First-principles data

Na3LiCu4S4 (space group C2/m) by HSE06 => average distance from Na to its 12 nearest neighbors 3.009 angstrom, average distance from Li to its 12 nearest neighbors 2.917 angstrom